Simulation summary

Within r2SCAN+rVV10, a 6L WSe2 stack with AbA BcB AbA CaC AbA BcB stacking (sites labeled bottom to top, uppercase for anions and lowercase for cations) (remark: not checked against measurements) is found to have a mean electrostatic potential at layer 5's atoms minus layer 4's (from the bottom) of -48.6 mV, an electron transfer upward from layer 4 to layer 5 of 1.49 ×10¹² cm⁻², a mean electrostatic potential at layer 6's atoms minus layer 5's (from the bottom) of -55.0 mV and an electron transfer upward from layer 5 to layer 6 of 1.50 ×10¹² cm⁻².